Simulation summary

AgAs4Ca2Pd3 in #115, As_Ag×, 40-atom host supercell, chemical potentials taken from the elemental phases by r²SCAN+D3(BJ)-ATM+SOC (remark: doubtful: it includes the strain energy of another functional's geometry) => defect formation energy 0.88 eV